W(110) (clean surface), inhibitor layer of ethanol (bound by EtOH → C2H5O* + ½ H2), 1.48 nm² cell by optB88-vdW//r²SCAN+rVV10 (remark: r2SCAN+rVV10 missed its lab check on layers' densities and losses) → reaction energy per added molecule (from 0 to 0.7 per nm²) -1.75 eV, reaction energy per added molecule (from 0.7 to 1.3 per nm²) -1.62 eV, reaction energy per added molecule (from 1.3 to 2.7 per nm²) -1.66 eV, reaction energy per added molecule (from 2.7 to 3.4 per nm²) -1.68 eV, reaction energy per added molecule (from 3.4 to 4.7 per nm²) -1.49 eV, reaction energy per added molecule (from 4.7 to 5.4 per nm²) -1.05 eV
α-quartz silica [P3₂21], tin–nitrogen complex (Sn_Si–N_O), charge -1, atom: Sn with 1 N at 1.90 Å and 3 O at 1.95 to 1.97 Å, part of the defect by r²SCAN → Bader charge of Sn (ground state) 2.34 e
Se + SH dissociation channel of the isolated Se(SH) molecule by CCSD(T)//ωB97X-D3(BJ) (remark: not checked against measurements) → bond dissociation energy at 0 K 2.60 eV
wurtzite AlN with Hf replacing Al at the 180° domain wall on (101̄0), the zigzag inversion boundary IDB*, at +2% biaxial strain across the polar axis, charge +1, one defect per 93 Å² of wall, wall moving held flat by r²SCAN on r²SCAN+rVV10 geometries (remark: not checked against measurements) → barrier for the same area of wall without the defect 2.541 eV
Cs atom dissolved interstitially in amorphous SiO₂, charge +1, mean over cells by PBEsol on r²SCAN geometries (remark: the same calculation in r2SCAN missed its lab check; a learned potential made the glass) → barrier to migrate 10 Å from its lowest site 1.62 eV
gas-phase formation of Al(SiCl₃)(CH₃)₂ and CH₄ from Al(CH₃)₃ and SiHCl₃ by silylation by transition-state theory with Eckart tunneling on CCSD(T)//ωB97X-D3(BJ) (remark: not checked against measurements) → log10 of the rate constant in cm³ molecule⁻¹ s⁻¹ (100 °C, high-pressure limit) -31.9, log10 of the rate constant in cm³ molecule⁻¹ s⁻¹ (200 °C, high-pressure limit) -28.3, log10 of the rate constant in cm³ molecule⁻¹ s⁻¹ (300 °C, high-pressure limit) -25.9, log10 of the rate constant in cm³ molecule⁻¹ s⁻¹ (400 °C, high-pressure limit) -24.2
polar Pca2₁ phase of ZrO₂ with 6.25 cat.% Y and compensating vacancies on 1.56% of O sites, clamped to the polar phase's (001) plane at -1% biaxial strain, in its own lowest orientation, one quasi-random Zr30Y2O63 cell by r²SCAN+rVV10 (remark: not checked against measurements) → shortest edge of the pseudocubic cell 5.026 Å, middle edge of the pseudocubic cell 5.146 Å, longest edge of the pseudocubic cell 5.228 Å
polar orthorhombic (Pca21) ZrO2 with Bi on 12.5% of the cation sites and compensating vacancies on 3.12% of the O sites, stress-free, one quasi-random Zr28Bi4O62 cell, single domain, axis 1 the long one and 3 along the polarization as counted from fluorite by r²SCAN+rVV10 (remark: not checked against measurements) → piezoelectric constant d33,f of a clamped film (along c) -6.66 pm/V
gaseous SrH2, name: strontium dihydride by ωB97X-D3(BJ) → zero-point energy 0.167 eV
amorphous InGaZnO₄, H atom (of a hydroxyl; nearest O at 1.003 and 1.57 Å; its O has Ga at 1.89 Å (which has 4 O), Ga at 1.92 Å (4 O)) at interstitial H (charge -1; as a hydroxyl; nearest metals Ga at 2.3 Å, In at 2.4 Å, Ga at 2.4 Å, Ga at 2.6 Å and In at 3.0 Å) by LAK on r²SCAN geometries (remark: such values missed their lab check, which had only other elements; a learned potential made the glass; metals trap two of the electrons, and in HSE06 such forms are almost never as stable as charge +1; includes a lasting rearrangement of the glass) → quadrupole coupling C_Q of ²H 0.175 MHz, field-gradient asymmetry η 0.11
amorphous Si3N4 with 4.3 NH2 and 4.3 NH per nm², reaction N-H* + SiMe3(NEt2) → N-SiMe3* + HNEt2 (SiMe3(NEt2) = (diethylamino)trimethylsilane), 1.16 nm² cell, gas at 10 Pa by transition-state theory on r²SCAN+rVV10 (remark: this method missed its lab check on sticking probabilities; its edge-sharing tetrahedra may be unusually reactive; one patch of a glass that a learned potential made; the slab has a lower form) → Arrhenius activation energy of the reaction from the adsorbed state (250 °C) 1.49 eV, log10 of the prefactor of the reaction from the adsorbed state in s⁻¹ (250 °C) 10.7, log10 of the rate constant of the reaction from the adsorbed state in s⁻¹ (250 °C) -3.7, log10 of the reverse rate constant in s⁻¹ (250 °C) -5.2, log10 of the reaction probability per collision (250 °C) -15.1
Rh(PF₃)⁻ formation by electron attachment to gas-phase RhCl(PF₃) with loss of a neutral chlorine atom by PBE0-D3(BJ)//ωB97X-D3(BJ) (remark: not checked against measurements; a ground state's spin is unsure) → thermochemical threshold energy at 0 K 1.97 eV
[TiCl₂(H₂O)₄]+ (solvent: water), octahedral, doublet by B3LYP-D4/C-PCM with no outer waters → highest harmonic wavenumber 3814 cm-1
SiH₃Cl* → SiH₂Cl* + H* on Ni/Si-terminated NiSi(111) by RPBE//rev-vdW-DF2 (remark: the saddle is mainly another motion than the bond's breaking; the reactant is unbound in this method, so this means little) → activation barrier from the adsorbed reactant 0.27 eV
self-standing CeO₂(110) film of 8 cationic layers derived from the bulk Fm-3m fluorite structure, with 1 H2O taken up on each face per 42 Å² cell by one-shot HSE06 on r²SCAN+rVV10 orbitals and geometries (remark: the same calculation in r2SCAN+rVV10 missed its lab check) → surface energy (mean of both faces, relative to the crystal and free H2O at 0 K) 0.7 J/m2, energy change from the bare film (per H2O taken up, negative if favorable) -1.097 eV
Pt(111)/w-Al₀.₆₇Sc₀.₃₃N(0001)/Pt(111) capacitor in short circuit, 8 cation planes thick, ordered alloy with zigzag chains of the rarer cation, fcc Pt strained to fit the film, abrupt single-domain model, with 1/3 H added for each outermost cation at its top interface, polarized toward the top interface, planes counted from the interface that the polarization points away from by r²SCAN+rVV10 (remark: not checked against measurements) → out-of-plane polar cation-anion offset in cation plane 7 0.50 Å, out-of-plane polar cation-anion offset in cation plane 8 0.56 Å